{"formula": "VNi", "sg": "P4/mmm", "case": "-0.5% uniaxial strain along [001]", "xc": "MEAM (force field)", "strain energy [meV atom⁻¹]": 0.321, "tension-positive uniaxial stress [GPa]": -1.668}
{"formula": "hexagonal SrNiO3", "sg": "P63/mmc", "case": "+1.6% biaxial strain in the (11-20) plane", "xc": "r²SCAN", "strain energy [meV atom⁻¹]": 4.627, "mean in-plane stress (negative in compression) [GPa]": 3.803}
{"formula": "PtTiGe", "sg": "P4/nmm", "case": "+2.25% (001) biaxial strain", "xc": "PET-OMAD-S (machine-learned potential)", "strain energy [meV atom⁻¹]": 9.773, "mean in-plane stress (negative in compression) [GPa]": 3.981}
{"formula": "Ag5FCl4", "sg": "I4/mmm", "case": "+2.4% (001) biaxial strain", "xc": "r²SCAN", "strain energy [meV atom⁻¹]": 3.197, "mean in-plane stress (negative in compression) [GPa]": 1.052}
{"formula": "LiHTe", "sg": "Pmc2_1", "case": "+2.25% (100) biaxial strain", "xc": "MACE-MPA-0 (machine-learned potential)", "strain energy [meV atom⁻¹]": 1.311, "mean in-plane stress (negative in compression) [GPa]": 0.358}
{"formula": "Lu3O", "sg": "P6_3/mcm", "case": "+1.6% (10-10) biaxial strain, out-of-plane dimension fixed", "xc": "PET-OMat-S (machine-learned potential)", "strain energy [meV atom⁻¹]": 5.340, "mean in-plane stress (negative in compression) [GPa]": 2.369}
{"formula": "Sn2GeSeTe2", "sg": "P3m1", "case": "-2% biaxial strain in the (0001) plane", "xc": "PET-MAD-S 1.6 (machine-learned potential)", "strain energy [meV atom⁻¹]": 3.863, "mean in-plane stress (negative in compression) [GPa]": -1.021}
{"formula": "C6H16B2Cl4N2", "sg": "P-1", "case": "+1.5% (001) biaxial strain", "xc": "rVV10", "strain energy [meV atom⁻¹]": 0.365, "mean in-plane stress (negative in compression) [GPa]": 0.400}
{"formula": "PrSCl", "sg": "P4/nmm", "case": "under +2.4% shear between [110] and [001]", "xc": "PBEsol", "remark": "doubtful", "strain energy [meV atom⁻¹]": 1.231}
{"formula": "HgPb4Te5", "sg": "I4/mmm", "case": "+1% (001) biaxial strain", "xc": "PET-MAD-S 1.6 (machine-learned potential)", "strain energy [meV atom⁻¹]": 2.072, "mean in-plane stress (negative in compression) [GPa]": 0.946}
{"formula": "CuUP2", "sg": "I4/mmm", "case": "+4.5% (001) biaxial strain", "xc": "HSE06", "remark": "doubtful", "strain energy [meV atom⁻¹]": 37.70, "mean in-plane stress (negative in compression) [GPa]": 7.680}
{"formula": "hexagonal Al4SiC4", "case": "+1% uniaxial strain parallel to [0001]", "xc": "SevenNet-l3i5 (machine-learned potential)", "strain energy [meV atom⁻¹]": 1.114, "tension-positive uniaxial stress [GPa]": 3.119}